Simulation summary

At the PBEsol+DMFT level, ZrTaRu2 in P4/mmm shows a largest screened d-shell local moment in the paramagnetic phase of 0.114 μ_B, a max. d-shell μ_inst of 1.490 μ_B and a QP mass enhancement of 1.116.